Simulation summary

According to r2SCAN+rVV10, ullmannite NiSbS has a V$_{zz}$(Sb) of 31.55 10²¹ V/m², an asymmetry parameter of the electric field gradient at the antimony site of 0.00 and a ¹²¹Sb NQR frequency ν$_{2}$ (±3/2 ↔ ±5/2) of 124.3 MHz.